Computed values

(001)-oriented BiGaO3 surface (#14), 15.1 Å slab / GGA-PBEsol / EA 2.8 eV
Cs3NaAu2As2 (#6) / SevenNet-l3i5 (machine-learned potential) / compression modulus 13 GPa
Mg4ZrNb3N8 (R-3m), neutral Mg vacancy (site 1 of 2), 32-atom cell / r²SCAN (remark: doubtful: the average over energy may be far from the value at the Fermi level itself, and can even change the other way) / average DOS within approximately ±0.4 eV of the Fermi level 0.235 states/eV per atom
MgCdZn4O6 (#143), V_O (q = 0) (next to 1 Cd, 1 Mg and 2 Zn), 36-atom host supercell, chemical potentials taken from the elemental phases / HSE (remark: doubtful: it includes the strain energy of another functional's geometry) / formation enthalpy 3.9 eV
Mg2SbAsTe4Br2 (Cm) / r2SCAN+rVV10 / theoretical bandgap 1.2 eV
(101)-oriented rubidium calcium trichloride surface (#127), 6.5 Å slab / LDA / ionisation energy 5.8 eV
Cd2HgSeTe2 (#8) / N12-SX / theoretical lowest direct bandgap 0.782 eV
(110)-oriented mercury(II) selenide surface (#31), 7.8 Å slab / TASK / ionisation energy 5.6 eV [expt.: HgSe (F-43m): ionisation energy = 5.8 eV (photoelectric threshold)]
Co5NiSe8 (#119), V_Co (q = 0) (4-fold site), 28-atom host supercell, chemical potentials taken from the elemental phases / MACE-MPA-0 (machine-learned potential) / formation enthalpy 0.3 eV
K2SrZn2Se4 (#12) / PBEsol+D3(BJ) / theoretical bandgap 1.6 eV
RbKNaSb (#164) / MS1 / hole effective mass (harmonic mean over directions) 0.783 mₑ
MgSc2Pd3 (#123) / HSE / average DOS within approximately ±0.2 eV of the Fermi level 0.399 states/eV per atom